{"formula": "Sr2Pt3GaSi4", "sg": "P-4m2", "xc": "r²SCAN", "reflectance (450 nm) [%]": 49, "reflectance (550 nm) [%]": 51, "reflectance (633 nm) [%]": 59, "reflectance (650 nm) [%]": 60}
{"formula": "GaSn", "sg": "Pm-3m", "xc": "r²SCAN", "reflectance (450 nm) [%]": 91, "reflectance (550 nm) [%]": 91, "reflectance (633 nm) [%]": 88, "reflectance (650 nm) [%]": 87}
{"formula": "ordered In₂.₅Ga₀.₅Bi", "sg": "Pbam, #55", "xc": "r²SCAN+rVV10", "reflectance (450 nm) [%]": 84, "reflectance (550 nm) [%]": 84, "reflectance (633 nm) [%]": 83, "reflectance (650 nm) [%]": 83}
{"formula": "Ca2IrZn6", "sg": "P-3m1", "xc": "r²SCAN", "reflectance (450 nm) [%]": 60, "reflectance (550 nm) [%]": 64, "reflectance (633 nm) [%]": 65, "reflectance (650 nm) [%]": 65}
{"formula": "Rh₉YCa₂", "sg": "R-3m, #166", "xc": "r²SCAN", "reflectance (450 nm) [%]": 63, "reflectance (550 nm) [%]": 66, "reflectance (633 nm) [%]": 68, "reflectance (650 nm) [%]": 68}
{"formula": "Sc2ZrZn", "sg": "Imm2", "xc": "r²SCAN", "reflectance (450 nm) [%]": 55, "reflectance (550 nm) [%]": 53, "reflectance (633 nm) [%]": 54, "reflectance (650 nm) [%]": 55}
{"formula": "Ir₅WV₄", "sg": "P4/mmm, #123", "xc": "r²SCAN", "reflectance (450 nm) [%]": 63, "reflectance (550 nm) [%]": 60, "reflectance (633 nm) [%]": 57, "reflectance (650 nm) [%]": 57}
{"formula": "La2RhCu3As4", "sg": "P-4m2", "xc": "r²SCAN", "reflectance (450 nm) [%]": 47, "reflectance (550 nm) [%]": 50, "reflectance (633 nm) [%]": 50, "reflectance (650 nm) [%]": 50}
{"formula": "ordered BaMg₀.₈Zn₀.₂", "sg": "P4/mmm, #123", "xc": "r²SCAN", "reflectance (450 nm) [%]": 51, "reflectance (550 nm) [%]": 55, "reflectance (633 nm) [%]": 50, "reflectance (650 nm) [%]": 49}
{"formula": "AgCu₆", "sg": "I4/mmm, #139", "xc": "r²SCAN", "reflectance (450 nm) [%]": 59, "reflectance (550 nm) [%]": 67, "reflectance (633 nm) [%]": 73, "reflectance (650 nm) [%]": 75}
{"formula": "Ca2ScPd4Sn3", "sg": "P-4m2", "xc": "r²SCAN", "reflectance (450 nm) [%]": 50, "reflectance (550 nm) [%]": 48, "reflectance (633 nm) [%]": 55, "reflectance (650 nm) [%]": 55}
{"formula": "Zn₂Ni₂₁B₂₀", "sg": "I4/mmm, #139", "xc": "r²SCAN", "reflectance (450 nm) [%]": 42, "reflectance (550 nm) [%]": 47, "reflectance (633 nm) [%]": 43, "reflectance (650 nm) [%]": 43}